At the PBEsol level, tetragonal SrAg2Si2 in I4/mmm, #139 (+3% biaxial strain in the (001) plane) (remark: without LO-TO splitting) shows a top zone-centre optical mode of 392 1/cm.
According to PW91, wurtzite cadmium selenide in P6_3mc, #186 (remark: without LO-TO splitting) has a top zone-centre optical mode of 176 1/cm.